Computed values

Within r2SCAN meta-GGA, the (0001) face of trigonal Li$_2$MgO$_2$ (P$\bar{3}$m1) is found to have an ionization potential of 3.64 eV.
orthorhombic YPd$_5$Ag$_4$ (Cmmm) was studied in r2SCAN meta-GGA, where its shear modulus equals 44 GPa and its Young's modulus equals 120 GPa.
Within the study of a defect in DD-RSH-CAM (on r²SCAN+rVV10's structures), interstitial H in K3TlNbO3F3 (Aem2) is found to have a defect's acceptor level by DD-RSH-CAM, above the valence-band top of 4.24 eV, a defect's deepest level by DD-RSH-CAM, from the nearer band edge of 0.74 eV and an interstitial hydrogen's donor level below the conduction-band bottom, by DD-RSH-CAM of 0.74 eV.
perovskite yttrium scandate was studied in r2SCAN meta-GGA, where its shear modulus equals 89 GPa and its Young's modulus equals 230 GPa.
Hg4Cd5ZnTe2S8 (C2) was studied in r²SCAN+rVV10, where its volume equals 26.2 Å³ per atom.
YNi4Ge (Cmmm) was studied in r2SCAN meta-GGA, where its energy of formation equals -0.48 eV per atom.
Within r2SCAN meta-GGA, the (103) face of tetragonal Fe$_2$Co$_3$Pd$_5$ (P4/mmm) is found to have a work function of 4.62 eV.
Within HSE06 hybrid DFT, rhombohedral Al$_3$O$_3$(PO$_4$) (R3m) is found to have a calculated band gap of 7.41 eV.
monoclinic CuNiP$_2$O$_7$ (C2) was studied in r²SCAN+U, where its density equals 4.21 g/cm³ and its energy above competing phases equals 18 meV/atom.
KMo3N4 (P-3m1) was studied in r2SCAN meta-GGA, where its energy of formation equals -0.51 eV per atom.
hexagonal TaCo$_3$ (P6$_3$/mmc) was studied in r2SCAN meta-GGA, where its net moment equals 0.00 μB per atom.
Within DFT (PBEsol), trigonal Hf$_3$TaWSi$_3$N (P$\bar{3}$1m) is found to have a density of 12.44 g/cm³, an energy above competing phases of -22 meV/atom and a states at Fermi level of 0.55 per eV per atom.
Mn on Ti's site in Zn2TiO4 (P4122) was studied in r²SCAN, against HSE06's band edges, where its defect's acceptor level, above the valence-band top equals 3.13 eV and its depth of Mn's deepest level equals 1.03 eV.
Mg3Ti2O7 (P-1) was studied in r2SCAN meta-GGA, where its net moment equals 0.00 μB per atom.
The (201) face of tetragonal Ag$_{16}$PbMg$_8$Ge$_7$Se$_{32}$ (P$\bar{4}$) was studied in r2SCAN meta-GGA (remark: may be polar), where its surface energy equals 0.40 J/m².
The (0001) face of trigonal Pd$_3$Cu (P$\bar{3}$m1) was studied in r2SCAN meta-GGA, where its surface energy equals 1.36 J/m².
hexagonal Hf$_3$Sn$_2$B$_3$ (P$\bar{6}$m2) was studied in r2SCAN meta-GGA, where its energy of formation equals -0.70 eV per atom.
Ni7AlP (Pmmm) was studied in r2SCAN meta-GGA, where its volume equals 11.1 Å³ per atom.
tetragonal BaLaCuTiO$_6$ (P4/mmm) was studied in r²SCAN+U, where its largest atomic moment equals 0.58 μB, its magnetisation equals 0.00 T, its size of the spin polarisation at Fermi level equals 0.00 % and its lead of parallel spins over the best other order equals -30 meV per magnetic atom.
Within r²SCAN+rVV10, rhombohedral Sb$_7$Te (R3m) is found to have a density of 6.45 g/cm³, an energy above competing phases of 89 meV/atom, a cohesive energy of 2.70 eV/atom and a states at Fermi level of 0.52 per eV per atom.
Within r2SCAN meta-GGA, the (001) surface of ThZrO4 (P21) is found to have a surface energy of 1.35 J/m².
Within r²SCANh, triclinic CaUZr$_{22}$O$_{24}$N$_{16}$ (P1) is found to have a calculated band gap of 2.89 eV.
NaLaSe2 (C2/m) was studied in r²SCAN+rVV10, where its volume equals 27.9 Å³ per atom.
K8Ta7MoO23N (P4mm) was studied in r²SCANh, where its energy of formation equals -2.76 eV per atom.
Within the RPA on the rivals' mixture (on r²SCAN's orbitals), orthorhombic nickel nitride (Cmmm) is found to have an energy above the rivals' mixture by the RPA of 166 meV per atom.
tetragonal WTcIr$_2$ (P4/mmm) was studied in r2SCAN meta-GGA, where its bulk modulus equals 355 GPa.
tetragonal KCu$_6$O$_8$ (I4/mmm) was studied in r2SCAN meta-GGA, where its density equals 4.08 g/cm³, its energy above competing phases equals 134 meV/atom, its cohesive energy equals 3.82 eV/atom and its states at Fermi level equals 0.58 per eV per atom.
tetragonal RbPb$_2$Br$_5$ (I4/mcm) was studied in r²SCAN+rVV10, where its shear modulus equals 12 GPa and its Young's modulus equals 31 GPa.
The (310) face of orthorhombic BaNiP (Cmce) (spin polarisation off) was studied in r2SCAN meta-GGA, where its surface energy equals 0.80 J/m².
Rh₄SrBaAs₄ (#65) was studied in r2SCAN meta-GGA, where its energy of formation equals -0.91 eV per atom.
Within r2SCAN meta-GGA, HoRu2B2 (Fddd) is found to have a volume of 14.1 Å³ per atom.
cubic Mg$_4$Zn$_2$Ni$_3$O$_9$ (Fm$\bar{3}$m) was studied in HSE06 hybrid DFT, where its volume equals 9.3 Å³ per atom.